Calculated properties

Compound, Symmetry, System, Functional, ΔE_CO* (RPBE) [eV]
Hf2Mo2C3, R-3m, (10-17) surface, RPBE, -1.29